GaInZnO4 (R3m), substitutional antimony impurity at the gallium site (Sb_{Ga}), ordered model, charge +2, no free-carrier scattering, 1e20 defects/cm³, 300 K, relaxation-time approximation; PBEsol (partly with r2SCAN force constants) + T-matrix and Boltzmann transport (remark: the same calculation in r2SCAN missed its lab check on dopants that give free carriers; the defect's scattering is probably a little low; the real, disordered material conducts heat much less well); Λ_ph at 50% cumulative κ_ph 200 nm